Simulation summary

amorphous GeSe, reaction Ge-Se + H2 → Ge-H + H-Se of one molecule with one Ge-Se bond, at one 2.38 Å bond picked as typical, with the attacked Ge bonded to 2 Se and 2 Ge, and the leaving Se to 2 Ge at an angle of 105° to the bond, with the molecule beside it, before it reacts; r²SCAN+rVV10 (remark: a learned potential made the glass); r(Ge_attacked–Se_leaving): 2.38 Å; Ge–H distance (attacked atom to the molecule's attacking atom): 2.91 Å; H···H distance (attacking atom of the molecule to transferred atom): 0.75 Å; r(leaving Se···transferred H): 2.62 Å